Crystal  Theory  Shortest adsorbate-to-substrate C–Cu bond distance [angstrom]  Intra-adsorbate C–N bond length [angstrom]  Intra-adsorbate N–H bond length [angstrom]
CNH adsorbed on Cu(111)  rev-vdW-DF2  2.00  1.22  1.02